First-principles data

[MS0] Au4In2SbSn [Pmm2, orthorhombic] (remark: doubtful: the cell and its end members may not have kept one structure): ΔH_mix relative to Au4In3Sb (Pmm2) and Au4Sn3Sb (Pmm2) = 2.702 meV/atom
[LDA] AgCu2Ni(100) [I4/mmm, tetragonal], 9.3 Å film: vacuum work function = 4.99 eV
[HSE06+D3] CdI2-type SiS2 [P-3m1], sheet, 1 layer: CBM effective mass = 0.26 m₀
[optB88-vdW] Nb2MoGa2 [P4/mbm], (100) surface, 10.1 Å film: density of states within about 0.2 eV of the Fermi energy = 0.748 states/eV per atom
[rev-vdW-DF2] Mo4SSeTe14W4 [P1, triclinic]: CBM effective mass = 0.58 m₀
[r²SCAN] IrO7Sc3 [C2221, orthorhombic], point defect V_O^0 (site 4 of 5), 44-atom cell (remark: not the ground state): total spin magnetic moment of the cell = 6 Bohr magnetons, maximum atom-resolved spin moment = 0.860 Bohr magnetons
[vdW-DF] Co2InNb2(100) [P4/mbm, tetragonal], 7.0 Å film: vacuum work function = 3.65 eV
[HSE06] monoclinic wolframite NbO4Sc, point defect Ag_Sc, 1 in 4: substitution energy E_sub = 11.41 eV